Simulation summary

Zr3Ti2Ni3 [P63/mcm] by DFT-r2SCAN -> principal component of the electric field gradient at the zirconium site -4.78 ×10²¹ V/m², (Vxx − Vyy)/Vzz at the Zr site 0.81, Zr quadrupolar coupling magnitude 20.3 MHz, maximum zirconium nuclear quadrupole resonance (NQR) frequency 5.55 MHz, principal component of the electric field gradient at the titanium site 5.14 ×10²¹ V/m², (Vxx − Vyy)/Vzz at the Ti site 0.00
Co2FeSi [P4/mmm] by DFT-r2SCAN -> magnetic moment 1.4 Bohr magnetons per atom [lab value: Co2FeSi (full Heusler, Fm-3m): saturation moment per atom 1.48 μB]
NdCr2Si2 [I4/mmm] by DFT-r2SCAN -> small-sphere absorption in water over the 400–700 nm range 12 μm²/μm³, small-sphere absorption in water over the 700–1350 nm range 5.4 μm²/μm³
RbMnThS4 [P-1] by r2SCAN+rVV10 -> effective electron mass at 2° to the a* axis 1.0 m_0, me* at 2° from b 5.7 m_0, effective electron mass along c* 26 m_0
Cs2Pb2Te2Se [C2/m] by r2SCAN shifted to the HSE06 gap + spin-orbit coupling -> long-wavelength refractive index 2.92, ion-clamped dielectric constant 8.50, refractive index at a wavelength of 589 nm 3.18, optical birefringence (λ → ∞) 0.554, birefringence at a wavelength of 589 nm 0.881, energy at which direct absorption first reaches 1 per micrometre 1.14 eV
Mg2Ni2Ge3 [C2/m] by DFT-r2SCAN -> reflectance at a wavelength of 450 nm 51 %, reflectance at a wavelength of 550 nm 53 %, reflectance at a wavelength of 633 nm 56 %, reflectance at a wavelength of 650 nm 56 %
CuCdPtO4 [Imma] by r2SCAN+U -> O 2p orbital occupancy per atom 5.1, DOS-weighted average of E − E_VBM over occupied O 2p states -3.76 eV
YScN2 [P4/mmm] by DFT-r2SCAN -> energy above hull (E_hull) 97 meV per atom, cohesive energy Ec 6.40 eV/atom, crystal density 5.12 g/cc